Simulation summary

| crystal | symmetry | system | method | remark | surface energy [J/m2] |
|---|---|---|---|---|---|
| hexagonal Zr₂Fe₁₂P₇ | P6̄ | (112̄0) facet | r2SCAN | - | 2.05 |
| hexagonal Zr₂SnN | P6₃/mmc | (101̄1) facet | r2SCAN | - | 1.43 |
| tetragonal Zn₄BeS₅ | I4̄m2 | (100) facet | r2SCAN+rVV10 | - | 0.69 |
| rhombohedral Hf₂ZnAl₃ | R3̄m | (112̄0) facet | r2SCAN | - | 1.94 |
| wolframite-type InVO₄ | - | (111) facet | r2SCAN+rVV10 | - | 1.07 |
| NbMn2 | P63/mmc | (10-12) surface | r2SCAN | - | 2.47 |
| monoclinic AgBiCl₄ | P2/c | (100) facet | r2SCAN | - | 0.10 |
| tetragonal Cu₈Ag | I4/mmm | (211) facet | r2SCAN | - | 1.62 |
| AlC4N2H4Br3 | C2/c | (20-3) surface | r2SCAN+D4 | - | 0.16 |
| orthorhombic La₂Ga₄O₉ | Pbam | (201) facet | r2SCAN | - | 0.83 |
| monoclinic B₄C | Cm | (311̄) facet | r2SCAN | may be polar | 3.23 |
| olivine-type Mg₂SiSe₄ | - | (121) facet | r2SCAN | - | 0.43 |
| defect chalcopyrite ZnIn₂Se₄ | - | (110) facet | r2SCAN+rVV10 | may be polar | 0.69 |
| hexagonal CaCu₅ | P6/mmm | (303̄1) facet | r2SCAN | - | 1.34 |
| orthorhombic DyHf₄O₂N₄ | Cmcm | (025) facet | r2SCAN | - | 1.45 |
| monoclinic MgGaGeN₃ | Cc | (110) facet | r2SCAN | may be polar | 1.97 |
| monoclinic Sc₄V₂₃Ge₂₄Sb | C2 | (111̄) facet | r2SCAN | - | 1.66 |
| trigonal CaGaGeH | P3m1 | (011̄1) facet | r2SCAN | may be polar | 0.98 |
| orthorhombic NbSeOF₇ | Pnma | (011) facet | r2SCAN+rVV10 | - | 0.20 |
| tetragonal BaPdGe₃ | I4mm | (102) facet | r2SCAN | - | 0.85 |
| tetragonal Lu₆Al₂C | P4/mmm | (201) facet | r2SCAN+rVV10 | - | 1.55 |
| rhombohedral TbHf₂Co₉ | R3̄m | (112̄6) facet | r2SCAN | - | 2.22 |
| orthorhombic La₈MnIr₂₄Ga₁₅ | Cmm2 | (001) facet | r2SCAN | - | 1.81 |
| triclinic Ca₅Al₂Si₃O₁₄ | P1 | (001) facet | r2SCAN | - | 1.16 |
| CaBiO3 | P21/c | (10-3) surface | r2SCAN+rVV10 | may be polar | 1.00 |
| LaNiCuSi2 | I-4m2 | (102) surface, no spin | r2SCAN | - | 1.39 |
| monoclinic Hf₂CoIn | C2/m | (101̄) facet, no spin | r2SCAN+rVV10 | - | 1.97 |
| hexagonal LaRu₃B₂ | P6/mmm | (303̄1) facet | r2SCAN | - | 1.97 |
| Ag2ZnSiS4 | I-4 | (110) surface | r2SCAN+rVV10 | - | 0.74 |
| tetragonal Ga₂Te₅ | I4/m | (100) facet | r2SCAN | - | 0.20 |
| VWAsP | Pmn21 | (120) surface | r2SCAN+rVV10 | - | 1.87 |
| rhombohedral Sc₂RuZn₃ | R3̄m | (011̄2) facet | r2SCAN+rVV10 | - | 1.85 |